At the HISS + transition-state theory with r2SCAN prefactors level, oxygen vacancy in amorphous In–Ga–Zn–O (In:Ga:Zn = 4:2:3) (remark: a learned potential made the glass; not checked against measurements) shows a standard deviation over samples of the activation energy of the defect's diffusivity (charge +2, 100 to 400 °C) of 0.25 eV.
According to r2SCAN, interstitial Nb in ZrC in Fm-3m (remark: not checked against measurements) has a solution energy (against bulk Nb) of 8.17 eV.
According to rev-vdW-DF2, the reaction HCl* → Cl* + H* on Ni-terminated δ-Ni2Si(100) (axes b < a < c) precovered with 5.7 Cl per nm² (supercell area of 1.05 nm²) (remark: this method missed its lab check on clean surfaces' barriers; an adsorbed state may be short-lived) has an activation barrier from the adsorbed reactant of 0.36 eV.
At the PBEsol (partly with r2SCAN force constants) + T-matrix level, Ni on In's site in bixbyite In2O3 in Ia-3 (S6-symmetric In site, charge -1, 2 unpaired electrons) (remark: not checked against measurements; the defect's scattering is probably a little low; a charged defect's resonance can depend on the cell's size; leaves out scattering by the defect's spin or reorientation) shows a lowest resonant phonon-scattering frequency (sharp or broad, from the scattering phase shifts) of 4.6 THz.
According to PBEsol on r2SCAN+rVV10 geometries, I41/amd TiO$_{2}$ (anatase) as a freestanding (101) slab 6 cation layers thick (bare 2×1 supercell of 39 Å² with 1 Al substituting for Ti and 1 interstitial H, dopants in cation layer 2 from the surface) (remark: not checked against measurements) has a solution energy (taking up corundum and H2O and giving off rutile TiO2) of 0.055 eV per Al and a change on doping in the vacuum-level step (face near the dopants minus far face) of -0.10 eV.
At the HSE06 level, substitutional P on the Si site with added H near the SiO$_{2}$/4H-SiC{0001} interface (distance from interface 1 5.8 Å, within 4H-SiC, (0001) Si-face in contact with SiO$_{2}$) (remark: one site in one model) shows a net spin moment (charge state +1) of 1 μB and a largest Hirshfeld spin of one atom, on P (charge state +1) of 0.36 μB.
According to r2SCAN+rVV10, the etch step *Zn + *OH + HBr(g) → *Zn-Br + H2O(g) (HBr turning OH into H2O) on hydroxylated wurtzite ZnO(10-10), with 3.0 terminal OH, 3.0 bridging OH and 3.0 H2O per nm² (cell area 1.34 nm²) has a change in the cell's outward dipole (after the step, with any gaseous product gone, from the surface before the step) of -0.26 e Å.
At the HSE06 level, a manganese-for-lanthanum substitution in A-type La$_{2}$O$_{3}$ (charge +2, spin 1, about C3v symmetry, nucleus: O with 6 La at 2.46 to 2.86 Å, 5.83 Å from the atom with the most spin, mean of 3 alike) shows an isotropic ¹⁷O hyperfine coupling a of -0.42 MHz, an axial ¹⁷O hyperfine coupling b (A∥ = a + 2b) of -0.19 MHz, a quadrupole coupling eQVzz/h of ¹⁷O of 0.76 MHz, a field-gradient asymmetry η of 0.65, a net spin on the atom (in its Voronoi cell) of 0.002 electrons and a net p spin on the atom (in its PAW sphere) of 0.001 electrons.
According to r2SCAN on r2SCAN+rVV10 geometries, a surface Ru atom (bonded to 9 Ru, and to N of the adsorbate; 0.1 Å above the adsorbate-free surface's top heavy atom) beside intact adsorbed HNEt2 on bare Ru(0001) slab (adsorbate coverage of 0.99 per nm²) has a Bader charge of Ru (ground state) of 0.10 e and a Bader charge of Ru (with the core hole, counting its charge) of -0.18 e.
According to PW6B95-D3(BJ)//ωB97X-D3(BJ), a reaction intermediate of RuHCl(CO)$_{3}$ + BH$_{3}$ → RuH$_{2}$(CO)$_{3}$ + BH$_{2}$Cl (ligand exchange, gas phase) (singlet state, after bond formation but before bond cleavage) (remark: not checked against measurements) has an enthalpy at 298 K relative to the separated reactants of -152.3 kJ/mol.
At the r2SCAN level, an O atom (bonded to 3 In and 1 Zn; 3.37 Å from the defect) at interstitial H (charge -1; as a hydroxyl; nearest metals In at 2.6 Å, In at 2.7 Å, In at 3.2 Å, In at 3.2 Å and In at 3.4 Å) in amorphous indium-zinc oxide (1:1 In:Zn) (remark: not checked against measurements; a learned potential made the glass; it may ionize in a larger cell; metals trap two of the electrons, and in HSE06 such forms are almost never as stable as charge +1; without the cell's charged background, about 0.2 eV higher per unit of positive charge; with the core hole its sign may differ) shows an initial-state O 1s binding-energy shift (relative to its element's mean in the defect-free film) of 0.53 eV and an initial-state O 1s binding-energy shift (relative to the same atom without the defect) of 0.10 eV.
According to r2SCAN, an O atom (bonded to 3 Al at 1.83 to 1.91 Å; 4.1 Å into the amorphous Al2O3 from the electrode's outer plane) in a stack of Pt(111)/a-Al$_{2}$O$_{3}$/Pt(111) (remark: one small model of the interface) has a Bader charge of O (ground state) of -1.70 e and a gain of electrons on the atom with a core hole (in the bands within about 1 eV of the Fermi level) of 0.00.